Calculated properties

* CuAl2 [I4/mcm, tetragonal], iridium substituting for aluminum: RPBE + defect scattering theory (remark: not checked against measurements) orientationally averaged specific residual resistivity (dilute limit) 11.6 μΩ cm per at.%
* RuAl [Pm-3m, cubic], niobium substituting for aluminum: r2SCAN + defect scattering theory (remark: not checked against measurements) Δρ_0/c in the dilute limit 4.27 μΩ cm per at.%